DFT results

We ran MACE-MPA-0 (machine-learned potential) on W3CrSi2C6 (space group P3m1) (remark: without LO-TO splitting) and found that its top zone-centre optical mode is 685 cm-1.
We ran PBEsol on LaCu2BiO2Se2 (space group P4mm) (+1.5% biaxial strain in the (100) plane, other dimensions held) (remark: without LO-TO splitting) and found that its top zone-centre optical mode is 411 cm-1.